Calculated properties

When the (001) face of tetragonal NbGa (space group I41/amd) (9.8 Å thick) is calculated with DFT-HSE06 (remark: doubtful: it includes the strain energy of another functional's geometry), the surface energy is 2.11 J/m2.

When the (10-10) face of trigonal Zn2Al3 (space group P-3m1) (9.7 Å thick) is calculated with rMS-RPBEl (remark: doubtful: it includes the strain energy of another functional's geometry), the surface energy is 0.94 J/m2.

When the (10-10) face of rhombohedral Sc2S3 (space group R-3c) (5.5 Å thick) is calculated with DFT-r2SCAN, the surface energy is 0.90 J/m2.

When the (101) face of tetragonal Ta3IrRh2 (space group P4/mmm) (11.0 Å thick) is calculated with DFT-r2SCAN, the surface energy is 2.79 J/m2.

When the (100) face of monoclinic Sr2InSn (space group P21/m) (18.7 Å thick) is calculated with MACE-MPA-0 (machine-learned potential), the surface energy is 0.56 J/m2.

We ran DFT-r2SCAN on the (100) face of tetragonal YIr2GaSi (space group P4/nmm) (10.2 Å thick) and found that its surface energy is 1.79 J/m2.

We ran DFT-HSE06 on the (110) face of tetragonal CoPtCu2 (space group P4mm) (5.6 Å thick) (remark: doubtful: it includes the strain energy of another functional's geometry) and found that its surface energy is 1.66 J/m2.

When the (100) face of tetragonal Ba2O (space group P4/nmm) (12.6 Å thick) is calculated with MS-PBEl (remark: doubtful: it includes the strain energy of another functional's geometry), the surface energy is 0.23 J/m2.

When the (10-10) face of rhombohedral Sc4Au3Ge (space group R-3m) (5.5 Å thick) is calculated with DFT-r2SCAN, the surface energy is 1.22 J/m2.

We ran rev-vdW-DF2 on the (100) face of tetragonal YGeS (space group I4/mmm) (7.5 Å thick) (remark: doubtful: it includes the strain energy of another functional's geometry) and found that its surface energy is 1.19 J/m2.

When the (11-20) face of rhombohedral Ba2Pt (space group R-3m) (9.0 Å thick) is calculated with TM (remark: doubtful: it includes the strain energy of another functional's geometry), the surface energy is 0.59 J/m2.

We ran MACE-MPA-0 (machine-learned potential) on the (100) face of tetragonal Sc2AgGa2 (space group P4/mbm) (6.7 Å thick) and found that its surface energy is 1.38 J/m2.

We ran DFT-HSE06 on the (001) face of orthorhombic La5YIn6 (space group Immm) (8.2 Å thick) (remark: doubtful: it includes the strain energy of another functional's geometry) and found that its surface energy is 0.87 J/m2.

When the (100) face of tetragonal Ag4Zn5 (space group I4/mmm) (16.5 Å thick) is calculated with r2SCAN+SOC (remark: doubtful: it includes the strain energy of another functional's geometry), the surface energy is 1.10 J/m2.

We ran DFT-r2SCAN on the (100) face of orthorhombic BaPtNiAl5 (space group Imm2) (6.2 Å thick) and found that its surface energy is 1.26 J/m2.

When the (110) face of tetragonal Co4PtAl5 (space group P4/mmm) (4.0 Å thick) is calculated with PET-OMat-S (machine-learned potential), the surface energy is 1.96 J/m2.